First-principles data

GGA-PBE run on Si3CGe2 in I-4m2, neutral vacant C site (Va(C)), pure-element reservoirs, 30-atom supercell (remark: doubtful: it includes the strain energy of another functional's geometry) finished: formation energy = 0.21 eV
PET-OMat-S (machine-learned potential) run on BiSbSeTe2, neutral Te antisite on the Sb site (Te(Sb)) in a sheet, pure-element reservoirs, 20-atom supercell finished: formation energy = 1.00 eV
HSE06+D3(BJ) run on orthorhombic MgSiN2 in Pna21 finished: calculated band gap = 5.38 eV; vs expt.: band gap = 5.6 eV (X-ray emission and absorption)
MACE-MPA-0+D3(BJ) (machine-learned potential) run on ordered Zn0.25Cd0.75Se in I-42m (remark: doubtful: it relaxed to a cell whose proportions differ from the given one's by over 8%) finished: formation energy = -0.46 eV per atom